Simulation summary

## grain-boundary diffusion of B along the (101̄3)[12̄10] symmetric tilt boundary of hcp Ru
RPBE results
remark: the same calculation in r2SCAN missed its lab check
migration barrier of the interstitial B (along [1-210]): 2.15 eV
migration barrier of the interstitial B (along [30-3-2]): 3.23 eV